Simulation summary

At the PBEsol level, Mn2FeSn (F-43m) (remark: doubtful) shows a DOS within ~0.2 eV of EF of 0.468 states/eV per atom, a mean magnitude of the group velocity on the Fermi surface of 1.609 10⁵ m/s, a spin polarization around the Fermi energy of 85.99 %, a shear modulus (VRH average) of 82.90 GPa, a modulus of elasticity (Hill average) of 211.1 GPa and an elastic stiffness coefficient c11 of 213.2 GPa.
According to HSE06, LaMn₂Ge₂N (Cmmm, #65) (+1% biaxial strain in the (001) plane) (remark: doubtful: this method may have relaxed the cell to another structure than the given one) has a DOS within ~0.4 eV of EF of 0.308 states/eV per atom, a spin polarization around the Fermi energy of 12.14 %, a maximum spin magnetic moment on a single atom of 4.104 μB, a total energy per atom referenced to zero strain of -8.327 meV per atom and an average in-plane stress (σxx + σyy)/2 (tensile > 0) of 0.914 GPa.
At the r2SCAN level, stannite-type CZTSe (+1% biaxial strain in the (110) plane) shows a lowest optical phonon frequency at Γ (imaginary shown as negative) of 60.36 cm-1.
At the r2SCAN level, CsH2I (Pmmn) (+0.8% biaxial strain in the (001) plane) shows a largest Cs–ligand distance in the first coordination shell of 4.206 Å and an ε⊥ (normal to the (001) plane) of -0.617 %.
At the PBEsol level, ordered BeZn₀.₅Cd₀.₅Te₂ (Pm, #6) (remark: without LO-TO splitting) shows a highest Γ-point phonon frequency of 481 cm-1.
According to r2SCAN, 4H-zinc sulfide (P6₃mc, #186) (-2.4% uniaxial strain along [11-20]) has an a of 3.813 Å, a lattice constant c of 12.52 Å, a theoretical density of 4.177 g/cm^3, an average nearest-neighbor distance of 2.322 Å, a shortest S–X distance (X in the first shell) of 2.321 Å and a largest S–ligand distance in the first coordination shell of 2.334 Å. When unstrained ZnS (4H, P63mc) is measured, a = 3.81, c = 12.46 Å. When unstrained ZnS (wurtzite, P63mc) is measured, the density is 4 g/cm³ (specific gravity).
According to HSE06, SrCuPtSn2 (I-4m2) has an enthalpy of formation of -0.58 eV/atom.
At the PBEsol level, zinc monoarsenide (Pbca, #61) (at 12 GPa) (remark: without LO-TO splitting) shows a highest Γ-point phonon frequency of 298 cm-1.
According to PBEsol, CdHgZn₅S₇ (cadmium mercury zinc sulfide) (R3m, #160) has a directional harmonic mean hole mass ⟨1/mh*⟩⁻¹ of 0.468 m_0.
At the r2SCAN+rVV10 level, intermetallic RuCoAl₂ (Cmmm, #65) shows an enthalpy of formation of -0.63 eV/atom.
According to PET-MAD-S 1.6 (machine-learned potential), ordered Mg₀.₂Cd₀.₂Hg₀.₆S (R3m, #160) has an elastic stiffness coefficient c44 of 12.35 GPa, a Poisson's ratio (Hill) of 0.386, a vL (polycrystal) of 3.549 km/s, a vt (polycrystal) of 1.527 km/s and a Debye temperature ΘD from the average sound velocity of 175.0 K.
According to LC-ωPBE, hexagonal chromium disilicide (at 5 GPa) has a calculated E_gap of 5.88 eV. In experiments on CrSi2 (C40 hexagonal, P6222) at ambient pressure, the band gap is 0.35 eV (indirect).